Simulation summary

Within r²SCAN, tetragonal Ta2NiC2 (No. 139) is found to have a cell volume per atom of 11.3 Å³/atom.